compound; space group; case; theory; remark; result
dissociation of adsorbed H2O into adsorbed OH and H on Ir(111) at an EtCp precoverage of 1.9 nm⁻²; -; slab area 1.61 × 10⁻¹⁴ cm² per cell; RPBE//rev-vdW-DF2; "it binds differently on the clean surface; the clean surface's cell may differ in width"; ΔE_TS relative to the clean surface (gas-phase reference for both) 0.22 eV
gas-phase dissociative electron attachment e⁻ + PtMe2(PMe3) → PtMe2⁻ + PMe3; -; -; B2GP-PLYP-D3(BJ)//ωB97X-D3(BJ); not checked against measurements; thermodynamic threshold energy at 0 K 1.10 eV
amorphous In-Zn-O with In:Zn = 1:5; -; "O atom (of a hydroxyl; neighbours Zn at 1.97 Å (which has 4 O), Zn at 2.01 Å (4 O), Zn at 2.02 Å (4 O); H at 1.032 Å; 1.03 Å from the defect) at interstitial H (charge +1; as a hydroxyl; nearest metals Zn at 2.3 Å, Zn at 2.3 Å, Zn at 2.6 Å, Zn at 2.6 Å and Zn at 2.7 Å)"; HSE06 ΔSCF on r2SCAN geometries; "a learned potential made the glass; without the cell's charged background, about 0.2 eV higher per unit of positive charge"; O 1s binding energy relative to the average for oxygen in the defect-free film 1.02 eV
wet-chemical oxidation by aqueous ClO⁻ of the Si-H bond in SiF3-H; -; 1 M etchant, +3 explicit H2O, multi-step oxidation; ωB97M-V/SMD//B3LYP-D4; this method missed its lab check; "free-energy difference at 25 °C (first intermediate, an adduct, minus separated reactants) -25.3 kJ/mol; ΔG_TS2 relative to the free reactants (Si-O bond forming, T = 25 °C) -12.2 kJ/mol; G(INT2, adduct) − G(separated reactants) at 25 °C -14.3 kJ/mol; Gibbs energy of the third transition state relative to the separated reactants (H-O forms, Si-H breaks and O-Cl breaks, 25 °C) 38.0 kJ/mol; free energy of the product complex with respect to the isolated reactants at 25 °C -414.1 kJ/mol"
interstitial H in amorphous In-Hf-Zn oxide (In:Hf:Zn = 3:1:2); -; -; DFT (r2SCAN); "a learned potential made the glass; not checked against measurements"; σ(E_m,min) over sites, proton hop to another O, q = +1 0.24 eV
reaction Hf(CH3)2Cp2* → Hf(CH2)(CH3)Cp2* + H* on Hf/N-terminated HfN(100); -; -; rev-vdW-DF2; "this method puts whole depositions too far uphill; an adsorbed state has a lower form, perhaps behind a barrier"; energy change of the surface reaction, each species adsorbed on its own -0.39 eV
pristine Ru(0001); -; band of the symmetric C-H stretch of CH3 bonded to three Ru (one mode per cell) at the reacting site after the step NMe2* → NMe* + CH3* (earlier: NMe2 is adsorbed alone), computational cell 1.0 nm² in area; r2SCAN+rVV10; "not checked against measurements; the product may have lower forms"; per-cell infrared absorption intensity for light polarized normal to the surface 0.1 km/mol
pristine Cu(110) after an uptake of 2.8 S atoms nm⁻²; -; recoil ejection of S from the surface, S recoil perpendicular to and away from the surface, outermost site, 5 S–Cu surface bonds, cell area 0.72 nm², 0 K; r2SCAN+rVV10 on r2SCAN geometries; the same calculation in r2SCAN missed its lab check on differences between elements' cohesive energies; vertical dissociation energy for removing a neutral sulfur atom at fixed geometry 5.41 eV
interstitial H atom near the interface of a GeO2 layer on Ge(110); -; 1.3 Å into the amorphous GeO2 from interface 2, bonded to 1 O at charge +1, bonded to 1 O at charge -1, Fermi level at the VBM of Ge, against H2 molecules; HISS; "one site in one model; its rebonding leaves an atom further out short of a bond; the H stays a proton, with its electrons on the stack's own atoms; not checked against measurements"; defect formation energy E_f for q = 0 0.84 eV
F_O in the TiN(001)/m-HfO2(010)/TiN(001) stack with 3.7 excess O per nm²; -; in monoclinic HfO2, 7.4 Å from the outermost electrode layer at interface 1, site with 3 Hf nearest neighbours, areal density 9.4×10¹³ cm⁻²; DFT (r2SCAN); "one site in one model; the charge is unsure"; charge state of the defect when the electrode sets the Fermi level 1 e
pristine Al-O bond near the interface of amorphous Al2O3 on one-layer MoS2; -; 2.1 Å into the amorphous Al2O3 from interface 1, total charge 0, reaction: Al-O + H2 → Al-H + H-O; r2SCAN+rVV10 + harmonic transition-state theory; "one path at one site in one model; may include a change elsewhere in the stack; the end differs between HSE06 and r2SCAN; only H's modes are counted, with one too many at the saddle; no tunnelling; not checked against measurements"; "k_H/k_D for the reverse reaction at 125 °C 1.5; k_H/k_D for the reverse reaction at 400 °C 1.3"
supported Al_6 on the bare CoSi2(111) surface terminated by the Si-Co-Si trilayer; -; lowest in energy among the heaped or upright isomers; r2SCAN+rVV10; -; "shortest intracluster Al–Al distance 2.64 Å; minimum distance to surface Si atoms 2.45 Å; net atomic charge summed over the cluster, Bader method 5.61 e; Σm_Hirshfeld over the cluster atoms (spin only) 0.0 Bohr magnetons; binding energy of the cluster to the surface, relative to the free cluster in the same frozen geometry (positive if bound) 12.81 eV"
In-Ga-Zn oxide (amorphous, 4:1:1 metal atomic ratio); -; "In atom (bonded to 6 O; 3.64 Å from the defect) at an O vacancy (charge +2; the missing O was bonded to 4 In; nearest metals In at 2.0 Å, In at 2.6 Å, In at 2.6 Å, In at 2.7 Å and In at 3.6 Å)"; LAK on r2SCAN geometries; "such values missed their lab check, which had only other elements; a learned potential made the glass; includes a lasting rearrangement of the glass"; ¹¹⁵In C_Q 113 MHz
GaN; -; scandium replacing gallium neighboring a fluorine interstitial defect, charge 0, spin 1/2, about Cs symmetry, nucleus: Ga with 4 N at 1.95 Å, 1.95 Å from the atom with the most spin, mean of 2 alike; hybrid DFT (HSE06); "this charge is never the stable one; the isotropic part lacks core polarization"; "smallest-magnitude principal value of the ⁶⁹Ga hyperfine tensor -73.8 MHz; middle principal value of A(⁶⁹Ga) by magnitude -75.4 MHz; principal value of A(⁶⁹Ga) with the greatest magnitude -80.4 MHz"
outward diffusion of H at the N-terminated ε-TaN(10-11) surface; -; 1.2 H atoms/nm², from its most stable site up to 2.15 Å deep to that on the surface; RPBE on rescaled rev-vdW-DF2 geometries; not checked against measurements; overall barrier height excluding zero-point energy 0.02 eV
In-Ga-Zn oxide (amorphous, 2:1:1 metal atomic ratio); -; "15 O atoms (those within 4 Å of the defect) at an O vacancy holding one H (charge -1; as H on metal; the missing O was bonded to 2 In and 1 Ga; nearest metals In at 2.0 Å, In at 2.1 Å, Ga at 2.1 Å, Zn at 2.7 Å and Zn at 3.2 Å)"; DFT (r2SCAN); "not checked against measurements; a learned potential made the glass; it may ionize in a larger cell; metals trap two of the electrons, and in HSE06 such forms are almost never as stable as charge +1; without the cell's charged background, about 0.2 eV higher per unit of positive charge"; initial-state ⟨E_B(defect) − E_B(no defect)⟩ for the O 1s level of the same atoms -0.06 eV
gaseous W(OMe)4; -; name: tetramethoxotungsten; G0W0@ωB97X-D3(BJ)//ωB97X-D3(BJ); not checked against measurements; "binding energy of occupied level 1 counted down from the HOMO, degenerate levels counted once 6.7 eV; binding energy of occupied level 2 counted down from the HOMO, degenerate levels counted once 10.0 eV; binding energy of occupied level 3 counted down from the HOMO, degenerate levels counted once 10.4 eV; binding energy of occupied level 4 counted down from the HOMO, degenerate levels counted once 10.9 eV; binding energy of occupied level 5 counted down from the HOMO, degenerate levels counted once 11.0 eV; binding energy of occupied level 6 counted down from the HOMO, degenerate levels counted once 11.6 eV"
dissociation of adsorbed NH3 into adsorbed NH2 and H on the N-covered, Si-terminated TaSi2(10-12) surface (7.9 N nm⁻²); -; slab area 1.53 × 10⁻¹⁴ cm² per cell; rev-vdW-DF2; "this method missed its lab check on clean surfaces' barriers; the barrier may be too high, as the path starts above the reactants' lowest state; the surface itself rearranges; the layer rearranges into a higher form than its reference, and a lower one may exist; the search may have missed a lower arrangement of the layer; may include a further rebuilding of the surface"; ΔE_TS relative to the clean surface (gas-phase reference for both) -0.33 eV
reaction of HCl with Ge(GeH3)3(OGeH3) in water to give GeCl(GeH3)3 and GeH3(OH); -; solutes in molecular (undissociated) form, 1 M in pure water, implicit solvation only; ωB97M-V/SMD//B3LYP-D4; checked against only a few measurements; "free energy of reaction ΔG_r (T = 25 °C) -66.2 kJ/mol; ΔE_rxn (electronic) -64.6 kJ/mol"
parallel-stacked MoSi2N4 bilayer on the sliding path from AbBcBbA BcCaCcB to AbBcBbA CaAbAaC stacking; -; compressed along the stacking direction at 4 GPa, stacking written bottom first, anions in caps; r2SCAN+rVV10; not checked against measurements; "2D elastic stiffness constant C11 of the monolayer 579.1 N/m; 2D elastic stiffness constant C12 of the monolayer 167.3 N/m"
gaseous ZnF(NH2); -; name: amidofluorozinc; binary-encounter-Bethe (BEB) theory on G0W0 levels//ωB97X-D3(BJ); not checked against measurements; "total electron impact ionisation cross-section at 12 eV 0.186 Å²; total electron impact ionisation cross-section at 15 eV 0.656 Å²; total electron impact ionisation cross-section at 20 eV 1.84 Å²; total electron impact ionisation cross-section at 30 eV 3.78 Å²; total electron impact ionisation cross-section at 50 eV 5.77 Å²; total electron impact ionisation cross-section at 70 eV 6.52 Å²"
initially bare Pd(111), after adsorbing 7.6 F per nm²; -; reaction 1/2 F2(g) → F(surface), 0.79 nm² cell; r2SCAN+rVV10; "this method missed its lab check; a rebuilt layer, which a real surface needn't reach; its electronic state is in doubt; r2SCAN+rVV10's magnetism here may be an artefact"; "mean differential reaction energy over the range from zero to this coverage -2.38 eV; average reaction energy from 5.1 per nm² to this coverage -2.22 eV"
RuAl; Pm-3m; random substitution of ruthenium by indium, 24% of Ru sites, equivalent to 11.8 per 100 total lattice sites; DFT (PBEsol); -; "shortest In–In distance 2.85 Å; d_min(In–Ru) 2.76 Å; d_min(In–Al) 2.62 Å; shortest Ru–Ru distance 2.92 Å; d_min(Ru–Al) 2.40 Å; shortest Al–Al distance 2.57 Å"
atomic P adsorbate on the Si-terminated ZrSi2 (021) facet; -; c < a < b axes, P loading 1.6 atoms/nm², energetically preferred site; BEEF-vdW on rescaled rev-vdW-DF2 geometries; the same calculation in rev-vdW-DF2 missed its lab check on pure metals; P chemisorption energy (gas ref. PH3 − 3/2 H2, exothermic negative) -1.40 eV